Calculated properties

bare Si(001) slab with the (2×1) reconstruction, band of the bend of GeH bonded to three Si (2 modes per cell) at the reacting site after the step PH3(g) → PH2* + H* (at the two atoms of one dimer (bare Si and bare Ge)), cell area 2.4 nm²
functional: r²SCAN+rVV10
remark: the product may have lower forms
harmonic wavenumber of the lowest mode in the band: 563 cm-1
harmonic frequency ω of the band's highest-frequency mode: 573 cm-1

loss of I⁻ from SiF2I2 on gas-phase electron attachment to leave neutral SiF2I
functional: B2GP-PLYP-D3(BJ)//ωB97X-D3(BJ)
remark: not checked against measurements
thermochemical threshold at 0 K: 0.23 eV

Si3N4 capped with SiO2, Si atom (bonded to 4 O at 1.61 to 1.63 Å; 5.8 Å into the amorphous SiO2 from the interface) in a stack
functional: r²SCAN ΔSCF on HSE06 geometries
remark: atoms' shifts narrowly missed their lab check; one small model of the interface; the frozen core made Si's shifts 12% too large in test molecules; includes this model's interface dipole
Si 2p core-level shift with respect to the mean binding energy in the a-Si3N4 interior: 1.72 eV

SiMe3Cl adsorbed on bare NiSi(010), in the setting Pnma, whose b is the shortest axis, coverage 0.89 per nm², intact
functional: r²SCAN+rVV10
remark: the thin slab distorts; the surface is metastable, as it has a lower form; at best metastable, as a reacted form is lower in r2SCAN+rVV10
substrate deformation energy E_def,sub: 0.10 eV
adsorbate contribution to the deformation energy: 0.04 eV
adsorbate-slab interaction energy, excluding deformation energies: -0.84 eV
nonlocal dispersion component of E_ads: -0.38 eV

reaction Al(N(CH3)2)(dmap)* → Al(N(CH3)2)* + dmap* on Al/Ni-terminated NiAl(110), dmap: 1-dimethylamino-2-propoxide
functional: harmonic transition-state theory on r²SCAN+rVV10//rev-vdW-DF2
remark: the same calculation in rev-vdW-DF2 missed its lab check on barriers; a much lower path may exist; DFT didn't follow the whole path
log10 k_f(200 °C) in s⁻¹: -4.8
log10 k_f(300 °C) in s⁻¹: -1.4
log10 k_f(400 °C) in s⁻¹: 1.0
log10 of the reverse rate constant in s⁻¹ at 300 °C, per site at unit coverages: 6.6

amorphous multicomponent oxide with In, Ga and Zn cations in a mole ratio of 3:1:2, Zn atom (bonded to 5 O; to 4 O without the defect; 3.53 Å from the defect) at interstitial H (charge -1; as a hydroxyl; nearest metals In at 2.4 Å, In at 2.5 Å, Ga at 2.6 Å, Zn at 2.7 Å and Zn at 2.8 Å)
functional: r2SCAN meta-GGA
remark: such values missed their lab check; a learned potential made the glass; metals trap two of the electrons, and in HSE06 such forms are almost never as stable as charge +1
C_Q(⁶⁷Zn): 9.2 MHz
η_Q: 0.60

Si(OH)3-OAs(OH)2 + HF2⁻ reaction in water (Si–O cleavage, cluster model of arsenic-doped oxide), associative pathway, 3 additional explicit waters, etchant concentration 1 mol/L
functional: ωB97M-V/SMD//B3LYP-D4
remark: this method missed its lab check
ΔE_elec of the product complex vs. separated reactants: -78.3 kJ/mol

(101) surface of α-cristobalite SiO2 with a single-silanol density of 4.9 nm⁻², etch step (*O)2SiF2 + CH3F(g) → (*O)SiF3 + *OCH3 (CH3F breaking the Si-O back bond; once the site has reacted with 1 HF), 1.63 nm² surface cell
functional: HSE06-D3(BJ)//r²SCAN+rVV10 with a CCSD(T) cluster correction
remark: r2SCAN+rVV10 missed its lab check on barriers
activation energy from the adsorbed state: 2.88 eV
transition-state energy relative to the separated reactants: 2.46 eV
reverse activation energy: 2.72 eV